Computed values

Crystal & System & Theory & Intrinsic atomic orbital charge on Mn [e] & Intrinsic atomic orbital charge on the NH2OH ligand [e] & Mean intrinsic atomic orbital charge per water ligand [e] & Intrinsic atomic orbital charge on the hydroxide ligand [e] & Intrinsic atomic orbital charge on the most positive H [e] & Spin population on Mn \\
\hline
aqueous [Mn(NH2OH)(OH)(H2O)4]⁺ & octahedral, sextet, ligand bound by 1 amine N, protonated at O on N; ligand, in any protonation state: hydroxylamine & ωB97M-V/SMD//B3LYP-D4 with no outer waters & 1.43 & -0.04 & 0.08 & -0.70 & 0.431 & 4.79 \\